Calculated properties

| Compound | Symmetry | System | Method | Remark | Result |
|---|---|---|---|---|---|
| rutile SnO₂ | - | scandium replacing tin (ScSn) | DFT (r2SCAN) | - | number of unpaired spins in charge state 0 1; number of unpaired spins in charge state -1 0.0 |
| Si | - | iodine on a lattice site (ISi) | DFT (r2SCAN) | - | number of unpaired spins in charge state +2 1; number of unpaired spins in charge state +1 0.0; number of unpaired spins in charge state 0 1; I local moment for q = +2 (PAW sphere) 0.05 Bohr magnetons; I local moment for q = 0 (PAW sphere) 0.07 Bohr magnetons |
| GaP | - | interstitial cobalt atom (Coᵢ) | DFT (r2SCAN) | a lower state may be missing | number of unpaired spins in charge state +1 2; number of unpaired spins in charge state 0 1; number of unpaired spins in charge state -1 0.0; Co local moment for q = +1 (PAW sphere) 1.79 Bohr magnetons; Co local moment for q = 0 (PAW sphere) 0.99 Bohr magnetons |
| monoclinic HfO₂ | - | silicon replacing oxygen (SiO), on the 4e site with 3 Hf + 1 O neighbours at a mean 2.19 Å | DFT (r2SCAN) | - | number of unpaired spins in charge state +6 0.0; number of unpaired spins in charge state +4 0.0; number of unpaired spins in charge state +2 0.0; number of unpaired spins in charge state 0 0.0; number of unpaired spins in charge state -2 0.0; number of unpaired spins in charge state -3 1 |
| 3R-MoS₂ | R3m | fluorine replacing sulfur (FS), on the 3a site with 3 Mo neighbours at a mean 2.40 Å | r2SCAN+rVV10 | the spin is unsure | number of unpaired spins in charge state +1 0.0; number of unpaired spins in charge state 0 1; F local moment for q = 0 (PAW sphere) 0.05 Bohr magnetons |
| ordered Sc₀.₁₂₅Al₀.₈₇₅N | Cm | interstitial oxygen atom (Oᵢ), an ordered alloy | DFT (r2SCAN) | the spin is unsure; a lower state may be missing | number of unpaired spins in charge state +2 2; number of unpaired spins in charge state +1 1; number of unpaired spins in charge state 0 0.0; number of unpaired spins in charge state -2 0.0; O local moment for q = +2 (PAW sphere) 0.28 Bohr magnetons; O local moment for q = +1 (PAW sphere) 0.09 Bohr magnetons |
| Pb₂ZrTiO₆ | R3m | tungsten replacing lead (WPb), on the 3a site with 9 O neighbours at a mean 2.77 Å | DFT (r2SCAN) | the spin is unsure | number of unpaired spins in charge state +4 0.0; number of unpaired spins in charge state +3 1; number of unpaired spins in charge state +2 2; number of unpaired spins in charge state 0 0.0; number of unpaired spins in charge state -2 2; number of unpaired spins in charge state -4 0.0 |
| baddeleyite (ZrO₂) | - | rhenium replacing zirconium (ReZr) | DFT (r2SCAN) | the spin is unsure | number of unpaired spins in charge state +3 0.0; number of unpaired spins in charge state +2 1; number of unpaired spins in charge state +1 2; number of unpaired spins in charge state 0 3; number of unpaired spins in charge state -1 2; Re local moment for q = +2 (PAW sphere) 0.81 Bohr magnetons |